Simulation summary

Task: estimate the r2SCAN on r2SCAN+rVV10 geometries result for intact adsorbed XeF2 on bare monoclinic-phase HfO2 (-111) substrate (adsorbed at a surface density of 0.76 × 10¹⁴ per cm²) (remark: at best metastable, as a reacted form is lower).
Answer: vacuum level (VL) shift due to the adsorbate, referenced to the adsorbate-free surface -0.41 eV

Task: estimate the HSE06-D3(BJ)//r2SCAN+rVV10 result for the reaction O-H* + O-SiH(NMe2)2* → (O)2SiH(NMe2)* + HNMe2 (later ligand exchange; following O-H* + SiH(NMe2)3 → O-SiH(NMe2)2* + HNMe2; the grafted Si is bonded to one O of the surface) on hydroxylated α-Al2O3(0001), with 15.3 bridging OH per nm² (1.37 nm² cell) (remark: not checked against measurements; other bonds change too).
Answer: reaction energy to the separated products 0.59 eV

Q: What does r2SCAN give for InAlP2:C (P-4m2, 12.5% of In sites, [C] = 1.4×10²¹ cm⁻³) (ordered (non-random) alloy, ordered array of neutral dopants, undoped-host r2SCAN cell, site point group Cs, SOC off) (remark: not checked against measurements; another form is close in energy, and other methods may prefer it)?
A: The valence-band shift ΔEv relative to the undoped crystal, aligned at the host cores is 0.123 eV, the band-unfolding weight of the VBM state is 63 %, the C contribution to the valence band maximum is 4.1 %, the VB edge exchange splitting (minority spin minus majority spin) is -0.041 eV, the EC(doped) − EC(undoped) with the host cores aligned is 0.077 eV and the spectral weight retained by the conduction band edge is 59 %.

Task: estimate the RPBE//r2SCAN+rVV10 result for the etch step CHF3(g) → CHF2 (on 1 O and 1 Ti) + F (on 1 Ti) (CHF3 breaking its C-F bond) on bare tetragonal SrTiO3(001), TiO2-ended (1.21 nm² cell) (remark: not checked against measurements).
Answer: pre-reaction adsorption energy, negative for a bound state 0.10 eV and energy of reaction, separated reactants to product -1.41 eV

Task: estimate the r2SCAN ΔSCF on r2SCAN+rVV10 geometries result for a C atom (in C4H10O2Sb; bonded to 2 H, O and C; C-O 1.43 Å, C-C 1.51 Å) of the adsorbed product of the step O-H* + Sb(OEt)3 → O-Sb(OEt)2* + EtOH on α-cristobalite SiO2 (101) with silanol number αOH = 4.9 nm⁻² (single silanols) (adsorbed at a surface density of 0.61 × 10¹⁴ per cm²) (remark: not checked against measurements; the product may have lower forms).
Answer: initial-state part of the C 1s shift (relative to C bonded to 2 H, O and C in gaseous Sb(OEt)3) 0.24 eV

Task: estimate the HSE06 result for the S_N–Si_Al complex in aluminum nitride (charge +1, spin 1/2, about Cs symmetry, nucleus: N with 1 Si at 1.77 Å and 3 Al at 1.91 to 1.94 Å, 1.77 Å from the atom with the most spin, mean of 2 alike).
Answer: net p-electron spin within the atom's projector augmented-wave sphere 0.038 electrons

Task: estimate the HSE06 on r2SCAN geometries result for a Zn atom (bonded to 4 O; 3.47 Å from the defect) at an O vacancy holding one H (charge -1; as H on metal; the missing O was bonded to 2 Ga and 2 Zn; nearest metals Zn at 1.8 Å, Zn at 2.2 Å, Ga at 2.7 Å, Ga at 3.1 Å and Ga at 3.4 Å) in amorphous In-Ga-Zn oxide (In:Ga:Zn = 1:3:6) (remark: such values missed their lab check; a learned potential made the glass; it may ionize in a larger cell; metals trap two of the electrons, and in HSE06 such forms are almost never as stable as charge +1).
Answer: electric quadrupole interaction constant C_Q(⁶⁷Zn) -20.0 MHz

Task: estimate the PBEsol ΔSCF on r2SCAN+rVV10 geometries result for a C atom (bonded to 3 H and N; one of 8 alike) of intact adsorbed Hf(NMe2)4 on pristine (010) facet of β-phase Ga2O3 (adsorbed at a surface density of 0.73 × 10¹⁴ per cm²) (remark: its lab check passed, but had no case like this; the surface is metastable, as it has a lower form; partly dissociated, with a bond stretched by over 18%; a bond of the surface opens).
Answer: C 1s binding energy (referenced to the vacuum level of the adsorbate-free surface, calibrated to one measured line) 291.35 eV

Q: What does r2SCAN give for an O atom (bonded to 2 Ga and 1 Zn; 3.76 Å from the defect) at interstitial H (charge +1; as a hydroxyl; nearest metals Ga at 2.5 Å, Ga at 2.6 Å, Ga at 2.7 Å, Zn at 2.9 Å and Ga at 2.9 Å) in amorphous Ga-Zn-O with Ga:Zn = 2:1 (remark: not checked against measurements; a learned potential made the glass; includes a lasting rearrangement of the glass; without the cell's charged background, about 0.2 eV higher per unit of positive charge; with the core hole its sign may differ)?
A: The O 1s BE shift (initial state only) vs. mean O BE of the defect-free film is 0.27 eV and the initial-state ΔBE(O 1s) vs. the same atom without the defect is 0.15 eV.

Task: estimate the r2SCAN result for vacancy-mediated Ni diffusion on the Be sublattice in wurtzite beryllium oxide (path: the lowest for long-range travel within one plane, charge -2) (remark: a rival form or path lies close; the supercell may bias an open shell's anisotropy; not checked against measurements).
Answer: rate of change of the diffusion barrier with equibiaxial tensile strain in the (001) plane -135 meV/%, min. dE_m/dε over orientations (uniaxial stress ∥ [100], tensile ε > 0) -118 meV/% and maximum strain derivative of the migration barrier over orientations, uniaxial stress along [100] (tensile strain positive) 24 meV/%

Q: What does PBE0-D3(BJ) on r2SCAN+rVV10 geometries give for the reaction Nb-O + H2 → Nb-H + H-O of one molecule with one Nb-O bond in amorphous phase of Nb2O5 (one scissile bond of 3.99 Å selected for a low-lying transition state, with 6 O around the target Nb and 2 Nb around the leaving O, whose other bonds are at 55° and 167° to it) (remark: a learned potential made the glass)?
A: The theoretical gamma-point energy gap of the simulation cell before exposure to the molecule is 4.87 eV and the theoretical Γ-point electronic gap of the cell in the initial state (molecule in place, not yet reacted) is 4.86 eV.

Task: estimate the r2SCAN+rVV10//rev-vdW-DF2 result for the transfer of one hydrogen atom from SiH2I2* to the surface, leaving SiHI2*, on I-modified CoSi(100) (Co/Si-terminated, 5.1 preadsorbed I/nm²) (periodic surface cell of 1.17 square nanometres) (remark: the same calculation in rev-vdW-DF2 missed its lab check on clean surfaces' barriers; it may split as it lands; the layer rearranges into a higher form than its reference, and a lower one may exist; the search may have missed a lower arrangement of the layer; the slab's lower magnetic state isn't used).
Answer: forward activation barrier from the adsorbed reactant 0.35 eV

Task: estimate the TASK on r2SCAN+rVV10 geometries result for antimony-doped 2H-WS2 (P63/mmc) at a doping level of 3.7×10²⁰ atoms/cm³ (1% S-site substitution) (bulk layered material, ordered neutral dopants, lattice constants fixed at pristine r2SCAN+rVV10 values, SOC neglected) (remark: the same calculation in HSE06 missed its lab check).
Answer: hole optical mass from rigid-band filling of the pure host to the same carrier concentration 0.686 m0 and bare plasma energy for the same number of holes in the rigid bands of the undoped host 0.860 eV

Task: estimate the CCSD(T)//ωB97X-D3(BJ) result for the vapor-phase ligand metathesis of MoO2Br2 with GeH4 giving MoH(O)2Br and GeH3Br (remark: not checked against measurements).
Answer: molar reaction enthalpy ΔrH at T = 298 K 65.9 kJ mol⁻¹

Q: What does HSE06 ΔSCF on r2SCAN+rVV10 geometries give for a C atom (bonded to H and 2 C, and to La of the surface) of intact adsorbed acetylacetone (enol) on La2O3(0001) (hexagonal phase, clean surface) (adsorbed at a surface density of 0.83 × 10¹⁴ per cm²) (remark: its lab check passed, but had no case like this; at best metastable, as a reacted form is lower; a little less sure, as it converged slowly)?
A: The C 1s binding energy (referenced to the vacuum level of the adsorbate-free surface, calibrated to one measured line) is 288.29 eV.

Q: What does ωB97M-V/SMD//B3LYP-D4 give for INT-2 in the H2O2-driven aqueous oxidation of the Si-Sn bond of SiF3-SnH3 representing SiGeSn (3 further explicit waters, etchant at 1 mol/L, multistep oxidation; at this point: adduct)?
A: The Wiberg index of the scissile Si–Sn bond to the leaving group is 0.79, the IAO atomic charge at the Si centre is 1.61 e and the intrinsic atomic orbital (IAO) charge of the departing tin is 0.32 e.